DFT results

compound  space group  system  functional  remark  result
amorphous In-Ga-Zn oxide (In:Ga:Zn = 1:3:6)  -  O atom (bonded to 1 In, 2 Ga and 1 Zn; 2.99 Å from the defect) at an O vacancy holding one H (charge -1; as H on metal; the missing O was bonded to 1 Ga and 2 Zn; nearest metals Ga at 1.5 Å, Zn at 1.7 Å, Zn at 1.8 Å, Zn at 2.7 Å and Ga at 3.3 Å)  DFT (r2SCAN)  such values missed their lab check; a learned potential made the glass; metals trap two of the electrons, and in HSE06 such forms are almost never as stable as charge +1  ¹⁷O quadrupolar coupling constant C_Q 3.71 MHz; electric field gradient asymmetry parameter 0.66
InGaZnO4  P2/m  (Ga_Zn + Zn_Ga) complex, Ga and Zn ordered in rows, charge 0, atom: O with 3 Ga at 1.92 to 1.94 Å and 1 Zn at 2.45 Å, 1.9 Å from the defect  HSE06 ΔSCF on r2SCAN geometries  such values missed their lab check  O 1s binding energy shift with respect to the corresponding site in the pristine bulk 0.41 eV; O 1s binding energy minus its site-averaged value in the defect-free lattice 0.69 eV
one additional N atom incorporated in an amorphous W2N matrix  -  mean of the per-cell values  DFT (r2SCAN)  not checked against measurements; the glass itself settled at a site, which makes this unsure; the glass itself settled at a saddle, which makes this unsure; leaves out a cell with no converged saddle; exchange with the host's own atoms wasn't searched, and may be easier; a learned potential made the glass  zero-point correction to the activation energy of diffusion -0.02 eV
amorphous Ga-Zn oxide (Ga:Zn = 1:5)  -  O atom (bonded to 1 Ga and 3 Zn; 3.94 Å from the defect) at interstitial H (charge +1; as a hydroxyl; nearest metals Zn at 2.3 Å, Zn at 2.4 Å, Zn at 2.5 Å, Zn at 2.7 Å and Zn at 2.7 Å)  HSE06 on r2SCAN geometries  such values missed their lab check; a learned potential made the glass; includes a lasting rearrangement of the glass  ¹⁷O quadrupolar coupling constant C_Q -2.86 MHz